Simulation summary

Task: estimate the PET-MAD-S 1.6 (machine-learned potential) result for NaAlTe2 [P-4m2].
Answer: elastic stiffness constant C44 3.85 GPa, Poisson's ratio νH in the Hill approximation 0.373, polycrystalline longitudinal sound velocity 3.281 km s⁻¹, transverse sound velocity vt of the polycrystalline aggregate 1.476 km s⁻¹ and elastic-constant Debye temperature TD 152.8 K

Q: What does PET-OMAD-S (machine-learned potential) give for CuHg2GaS4 [I-4]?
A: The elastic stiffness constant C44 is 32.01 GPa, the Poisson's ratio νH in the Hill approximation is 0.357, the polycrystalline longitudinal sound velocity is 3.922 km s⁻¹, the transverse sound velocity vt of the polycrystalline aggregate is 1.851 km s⁻¹ and the elastic-constant Debye temperature TD is 223.2 K.

Q: What does Stillinger-Weber (force field) give for CdHg3Zn2S6 [P3m1]?
A: The elastic stiffness constant C44 is 26.06 GPa, the Poisson's ratio νH in the Hill approximation is 0.331, the polycrystalline longitudinal sound velocity is 4.405 km s⁻¹, the transverse sound velocity vt of the polycrystalline aggregate is 2.214 km s⁻¹ and the elastic-constant Debye temperature TD is 259.3 K.

Q: What does PET-OMat-S (machine-learned potential) give for Hf2FeCoAl8 [I4/mmm]?
A: The elastic stiffness constant C44 is 108.6 GPa, the Poisson's ratio νH in the Hill approximation is 0.278, the polycrystalline longitudinal sound velocity is 5.623 km s⁻¹, the transverse sound velocity vt of the polycrystalline aggregate is 3.118 km s⁻¹ and the elastic-constant Debye temperature TD is 415.7 K.

Q: What does DFT-LDA give for PdIn2 [Fm-3m]?
A: The elastic stiffness constant C44 is 30.61 GPa, the Poisson's ratio νH in the Hill approximation is 0.370, the polycrystalline longitudinal sound velocity is 3.946 km s⁻¹, the transverse sound velocity vt of the polycrystalline aggregate is 1.791 km s⁻¹ and the elastic-constant Debye temperature TD is 219.0 K.

Q: What does SevenNet-l3i5 (machine-learned potential) give for SrZn2Pd3 [P6/mmm]?
A: The elastic stiffness constant C44 is 36.35 GPa, the highest phonon frequency at q = 0 for the cell used in the calculation is 246.9 cm^-1, the Poisson's ratio νH in the Hill approximation is 0.332, the polycrystalline longitudinal sound velocity is 4.266 km s⁻¹, the transverse sound velocity vt of the polycrystalline aggregate is 2.138 km s⁻¹ and the elastic-constant Debye temperature TD is 268.3 K.

Q: What does PET-MAD-S 1.6 (machine-learned potential) give for Y3Au2Ag [P4/mmm]?
A: The elastic stiffness constant C44 is 30.77 GPa, the Poisson's ratio νH in the Hill approximation is 0.325, the polycrystalline longitudinal sound velocity is 3.553 km s⁻¹, the transverse sound velocity vt of the polycrystalline aggregate is 1.808 km s⁻¹ and the elastic-constant Debye temperature TD is 210.7 K.

Task: estimate the HSE06 hybrid DFT result for Sr2AlO4 [I4/mmm].
Answer: elastic stiffness constant C44 57.31 GPa, Poisson's ratio νH in the Hill approximation 0.280, polycrystalline longitudinal sound velocity 6.402 km s⁻¹, transverse sound velocity vt of the polycrystalline aggregate 3.542 km s⁻¹ and elastic-constant Debye temperature TD 501.4 K

Task: estimate the r2SCAN meta-GGA result for Nb2MoRu [Fm-3m].
Answer: elastic stiffness constant C44 84.55 GPa, Poisson's ratio νH in the Hill approximation 0.302, polycrystalline longitudinal sound velocity 6.298 km s⁻¹, transverse sound velocity vt of the polycrystalline aggregate 3.356 km s⁻¹ and elastic-constant Debye temperature TD 441.2 K

Q: What does MACE-MPA-0+D3(BJ) (machine-learned potential) give for SrCaNI [P-3m1]?
A: The elastic stiffness constant C44 is 28.22 GPa, the Poisson's ratio νH in the Hill approximation is 0.255, the polycrystalline longitudinal sound velocity is 4.573 km s⁻¹, the transverse sound velocity vt of the polycrystalline aggregate is 2.624 km s⁻¹ and the elastic-constant Debye temperature TD is 300.0 K.

Task: estimate the PET-OMat-S (machine-learned potential) result for ordered AlAs0.5Sb0.5 [P4/nmm] (remark: doubtful: the cell is unstable against strain in DFT).
Answer: elastic stiffness constant C44 13.38 GPa, Poisson's ratio νH in the Hill approximation 0.377, polycrystalline longitudinal sound velocity 3.158 km s⁻¹, transverse sound velocity vt of the polycrystalline aggregate 1.401 km s⁻¹ and elastic-constant Debye temperature TD 169.7 K

Q: What does PET-OMat-S+D3(BJ) (machine-learned potential) give for Sn3Pt2S8Se2 [P3m1]?
A: The elastic stiffness constant C44 is 16.83 GPa and the Poisson's ratio νH in the Hill approximation is 0.244.

Q: What does SevenNet-0 (machine-learned potential) give for SrScPt2Zn [I-4m2]?
A: The elastic stiffness constant C44 is 23.17 GPa, the Poisson's ratio νH in the Hill approximation is 0.396, the polycrystalline longitudinal sound velocity is 3.440 km s⁻¹, the transverse sound velocity vt of the polycrystalline aggregate is 1.426 km s⁻¹ and the elastic-constant Debye temperature TD is 172.5 K.

Q: What does PET-MAD-S 1.6 (machine-learned potential) give for Cd4PbS5 [I4/mmm]?
A: The elastic stiffness constant C44 is 29.98 GPa, the Poisson's ratio νH in the Hill approximation is 0.297, the polycrystalline longitudinal sound velocity is 4.248 km s⁻¹, the transverse sound velocity vt of the polycrystalline aggregate is 2.283 km s⁻¹ and the elastic-constant Debye temperature TD is 272.8 K.

Q: What does MACE-MPA-0 (machine-learned potential) give for ScCoAl5 [P4/mmm]?
A: The elastic stiffness constant C44 is 83.29 GPa, the Poisson's ratio νH in the Hill approximation is 0.235, the polycrystalline longitudinal sound velocity is 7.720 km s⁻¹, the transverse sound velocity vt of the polycrystalline aggregate is 4.545 km s⁻¹ and the elastic-constant Debye temperature TD is 592.8 K.

Q: What does PET-OMat-S (machine-learned potential) give for Ta2V2WCr [P4mm]?
A: The elastic stiffness constant C44 is 20.31 GPa, the Poisson's ratio νH in the Hill approximation is 0.412, the polycrystalline longitudinal sound velocity is 4.453 km s⁻¹, the transverse sound velocity vt of the polycrystalline aggregate is 1.720 km s⁻¹ and the elastic-constant Debye temperature TD is 234.4 K.

Task: estimate the PET-OMat-S (machine-learned potential) result for Hf2WIn [P4/mmm].
Answer: elastic stiffness constant C44 78.22 GPa, Poisson's ratio νH in the Hill approximation 0.299, polycrystalline longitudinal sound velocity 3.819 km s⁻¹, transverse sound velocity vt of the polycrystalline aggregate 2.046 km s⁻¹ and elastic-constant Debye temperature TD 249.4 K

Q: What does DFT-LDA give for cesium nitrate (CsNO3) [R32]?
A: The elastic stiffness constant C44 is 0.00 GPa.

Task: estimate the SevenNet-l3i5 (machine-learned potential) result for Sr2SnO3F2 [P4/nmm].
Answer: elastic stiffness constant C44 9.34 GPa, Poisson's ratio νH in the Hill approximation 0.372, polycrystalline longitudinal sound velocity 4.790 km s⁻¹, transverse sound velocity vt of the polycrystalline aggregate 2.159 km s⁻¹ and elastic-constant Debye temperature TD 288.5 K

Q: What does SevenNet-l3i5 (machine-learned potential) give for LiSnNO [R3m]?
A: The elastic stiffness constant C44 is 24.91 GPa, the Poisson's ratio νH in the Hill approximation is 0.291, the polycrystalline longitudinal sound velocity is 5.096 km s⁻¹, the transverse sound velocity vt of the polycrystalline aggregate is 2.766 km s⁻¹ and the elastic-constant Debye temperature TD is 382.5 K.

Task: estimate the PET-MAD-S 1.6 (machine-learned potential) result for BeMgSnSiP4 [I-4].
Answer: elastic stiffness constant C44 49.27 GPa, Poisson's ratio νH in the Hill approximation 0.269, polycrystalline longitudinal sound velocity 6.392 km s⁻¹, transverse sound velocity vt of the polycrystalline aggregate 3.592 km s⁻¹ and elastic-constant Debye temperature TD 434.0 K

Q: What does MACE-MPA-0 (machine-learned potential) give for K2AuCl4 [P4/mmm]?
A: The elastic stiffness constant C44 is 4.96 GPa, the highest phonon frequency at q = 0 for the cell used in the calculation is 265.9 cm^-1, the Poisson's ratio νH in the Hill approximation is 0.287, the polycrystalline longitudinal sound velocity is 2.703 km s⁻¹, the transverse sound velocity vt of the polycrystalline aggregate is 1.477 km s⁻¹ and the elastic-constant Debye temperature TD is 154.7 K.

Q: What does PET-MAD-S 1.6 (machine-learned potential) give for Cs2CaMgSb2 [P-4m2]?
A: The elastic stiffness constant C44 is 8.89 GPa, the Poisson's ratio νH in the Hill approximation is 0.239, the polycrystalline longitudinal sound velocity is 2.946 km s⁻¹, the transverse sound velocity vt of the polycrystalline aggregate is 1.725 km s⁻¹ and the elastic-constant Debye temperature TD is 166.8 K.

Q: What does PET-OMAD-S (machine-learned potential) give for Zr6Zn2AlIn3 [I4mm]?
A: The elastic stiffness constant C44 is 78.32 GPa, the Poisson's ratio νH in the Hill approximation is 0.302, the polycrystalline longitudinal sound velocity is 4.692 km s⁻¹, the transverse sound velocity vt of the polycrystalline aggregate is 2.501 km s⁻¹ and the elastic-constant Debye temperature TD is 308.3 K.